DFT results

| formula | symmetry | case | functional | remark | result |
|---|---|---|---|---|---|
| Ga3Y | Pm-3m | - | r²SCAN | - | enthalpy of formation -0.54 eV per atom |
| FePd2Cu | I4/mmm | - | r²SCAN | - | max. atomic moment 3.46 μ_B; μ_0M_s 0.86 T; abs((N_↑ − N_↓)/(N_↑ + N_↓)) at E_F 46 %; energy advantage of parallel spin alignment over the best alternative arrangement 83 meV per magnetic atom |
| Y3Ca2K3Se8 | Pm | - | r2SCAN+rVV10 | the crystal is unstable | decomposition energy for Se(s) loss 4.03 eV per Se atom |
| Rb2NiMnCl6 | P4/mmm | transition: Néel | PBE force theorem, Monte Carlo | - | force-theorem Neel temperature 510 K |
| BeMgF4 | P6222 | - | r²SCAN | - | average volume per atom 11.7 Å^3/atom |
| magnesium hexafluorosilicate | P312 | - | G0W0 with the Bethe-Salpeter equation (from r2SCAN) | - | lowest direct exciton energy (G0W0+BSE) 11.99 eV; calculated exciton binding energy included in the optical gap 1.76 eV |
| Hg2WP2S2 | P3m1 | - | HSE06 | - | calculated energy gap 0.27 eV |
| ZrCu2Na2S4 | C2/m | - | r²SCAN | - | average volume per atom 18.5 Å^3/atom |
| EuNi2Ru2B4 | P42 | - | PBE | - | K_0 195 GPa |
| NaP2N3F2 | R3 | - | HSE06 | - | average volume per atom 15.4 Å^3/atom |
| Be2YSi2 | P4/nmm | - | r²SCAN | - | magnetic moment per atom 0.00 μB per atom |
| La2GeBr2 | R-3m | - | HSE06 | - | calculated direct band gap 0.84 eV |